Formula	System	Theory	Remark	Result
hydroxyl-covered m-HfO$_2$(-111) with terminal OH at 2.3/nm², bridging OH at 2.3/nm² and H$_2$O at 2.3/nm²	Cl atom (no bond to the surface; accepting 3 H bonds from O) of reacted SiCl4 (split into Cl3Si (on Hf and O) and Cl (with no bond to the surface)), coverage 0.76 per nm²	HSE06 ΔSCF on r2SCAN+rVV10 geometries	not checked against measurements; other products may be lower	Cl 2p3/2 binding energy shift relative to Cl bonded to Si in gas-phase SiCl$_4$ -4.56 eV
α-cristobalite SiO2(101) with 2.4 OSiMe3 and 2.4 OH per nm²	Cl atom (bonded to Mo; accepting an H bond from O; one of 2 alike) of intact adsorbed MoCl5, coverage 0.61 per nm²	HSE06 ΔSCF on r2SCAN+rVV10 geometries	not checked against measurements; one of several forms of this termination	Cl 2p3/2 binding energy shift relative to Cl bonded to H in gas-phase HCl -3.62 eV
amorphous Al2O3 with 7.2 F per nm²	Cl atom (bonded to Si; one of 2 alike) of intact adsorbed SiHCl3, coverage 0.90 per nm²	HSE06 ΔSCF on r2SCAN+rVV10 geometries	not checked against measurements; one small patch, and a learned potential made the glass; the surface is metastable, as it has a lower form; at best metastable, as a reacted form is lower	Cl 2p3/2 binding energy shift relative to Cl bonded to Si in gas-phase SiHCl$_3$ -0.04 eV
bare Cu(100) slab	Cl atom (in Cl3Si; bonded to Si, and to Cu of the surface; one of 2 alike) of reacted SiCl4 (split into Cl3Si (on Cu) and Cl (on Cu)), coverage 0.99 per nm²	r2SCAN ΔSCF on r2SCAN+rVV10 geometries	not checked against measurements; other products may be lower	Cl 2p3/2 binding energy shift relative to Cl bonded to Si in gas-phase SiCl$_4$ (work function of the adsorbate-free surface added) -2.88 eV; Cl 2p3/2 BE shift, initial-state part (adsorbate-free surface WF added, reference: Cl bonded to Si in gas-phase SiCl$_4$) -0.13 eV; Cl 2p3/2 BE shift due to final-state effects, referenced to Cl bound to Si in SiCl$_4$ vapor (WF of the adsorbate-free surface added to the BE) -2.75 eV
β-Si3N4(10-10) with 4.5 NH2 and 4.5 NH per nm²	Cl atom (bonded to Zr; one of 2 alike) of intact adsorbed ZrCl4, coverage 0.76 per nm²	PBEsol ΔSCF on r2SCAN+rVV10 geometries	not checked against measurements	Cl 2p3/2 binding energy shift relative to Cl bonded to Zr in gas-phase ZrCl$_4$ -3.71 eV
(100)-oriented Si$_{0.5}$Ge$_{0.5}$ in the 2×1 dimer reconstruction with one chemisorbed H at every dimer atom	Cl atom (in Cl3Zr; bonded to Zr; one of 3 alike) of the adsorbed product of the step Si-H* + ZrCl4 → Si-ZrCl3* + HCl, coverage 0.82 per nm²	r2SCAN ΔSCF on r2SCAN+rVV10 geometries	not checked against measurements; one random arrangement of the alloy; the product may have lower forms	Cl 2p3/2 binding energy shift relative to Cl bonded to Zr in gas-phase ZrCl$_4$ -2.03 eV; initial-state contribution to the chlorine 2p3/2 chemical shift from chlorine bonded to zirconium in ZrCl$_4$ vapour -0.29 eV; screening contribution to the Cl 2p3/2 binding energy shift with respect to Cl bound to Zr in gaseous ZrCl$_4$ -1.74 eV
Si(100)(2×1) with 0.5 ML NH$_2$ and 0.5 ML H paired on each dimer, with NH$_2$ confined to one side of the row	Cl atom (in ClH2Si; bonded to Si; accepting an H bond from N) of the adsorbed product of the step N-H* + SiH2Cl2 → N-SiH2Cl* + HCl, coverage 0.85 per nm²	PBEsol ΔSCF on r2SCAN+rVV10 geometries	not checked against measurements; the product may have lower forms	Cl 2p3/2 binding energy shift relative to Cl bonded to Si in gas-phase SiH$_2$Cl$_2$ -2.29 eV
monoclinic ZrO$_2$(-111) hydroxylated to 4.5 bridged OH groups/nm²	Cl atom (bonded to Al, and to Zr of the surface) of intact adsorbed AlCl3, coverage 0.75 per nm²	r2SCAN ΔSCF on r2SCAN+rVV10 geometries	not checked against measurements; a bond of the surface opens	Cl 2p3/2 binding energy shift relative to Cl bonded to Al in gas-phase AlCl$_3$ -2.91 eV; initial-state contribution to the chlorine 2p3/2 chemical shift from chlorine bonded to aluminum in AlCl$_3$ vapour -1.32 eV; screening contribution to the Cl 2p3/2 binding energy shift with respect to Cl bound to Al in gaseous AlCl$_3$ -1.59 eV
pristine β-Ga$_2$O$_3$(010)	Cl atom (bonded to 2 Ga of the surface) of reacted TaCl5 (split into Cl4Ta (on Ga and O) and Cl (on Ga)), coverage 0.73 per nm²	PBEsol ΔSCF on r2SCAN+rVV10 geometries	not checked against measurements; the surface is metastable, as it has a lower form; other products may be lower	core-level Cl 2p3/2 binding-energy shift relative to Cl bonded to Ta in gaseous TaCl$_5$, a mean over 5 such atoms -0.48 eV
hydroxyl-terminated wurtzite ZnO(0001) with bridging OH at a surface density of 5.6 nm⁻²	Cl atom (in Cl5Si2; bonded to Si; one of 5 alike) of reacted Si2Cl6 (split into Cl5Si2 (on O) and Cl (on Zn)), coverage 0.92 per nm²	r2SCAN ΔSCF on r2SCAN+rVV10 geometries	not checked against measurements; the slab has an unscreened polarization field; other products may be lower	Cl 2p3/2 binding energy shift relative to Cl bonded to Si in gas-phase Si$_2$Cl$_6$ -2.55 eV; initial-state contribution to the chlorine 2p3/2 chemical shift from chlorine bonded to silicon in Si$_2$Cl$_6$ vapour -1.64 eV; screening contribution to the Cl 2p3/2 binding energy shift with respect to Cl bound to Si in gaseous Si$_2$Cl$_6$ -0.91 eV
bare W(110) slab	Cl atom (bonded to Zr, and to 3 W of the surface) of intact adsorbed ZrCl4, coverage 0.88 per nm²	r2SCAN ΔSCF on r2SCAN+rVV10 geometries	not checked against measurements; partly dissociated, with a bond stretched by over 18%	Cl 2p3/2 binding energy shift relative to Cl bonded to Zr in gas-phase ZrCl$_4$ (work function of the adsorbate-free surface added) -1.41 eV; Cl 2p3/2 BE shift, initial-state part (adsorbate-free surface WF added, reference: Cl bonded to Zr in gas-phase ZrCl$_4$) 1.48 eV; Cl 2p3/2 BE shift due to final-state effects, referenced to Cl bound to Zr in ZrCl$_4$ vapor (WF of the adsorbate-free surface added to the BE) -2.89 eV
bare Ir(111) slab	Cl atom (bonded to 3 Ir of the surface) of the adsorbed product of the step TaCl5 → TaCl4* + Cl*, coverage 0.98 per nm²	RPBE ΔSCF on r2SCAN+rVV10 geometries	not checked against measurements; the product may have lower forms	ΔE$_B$(Cl 2p3/2) + Φ(adsorbate-free surface), relative to the average over 5 Cl bonded to Ta in gaseous TaCl$_5$ -1.70 eV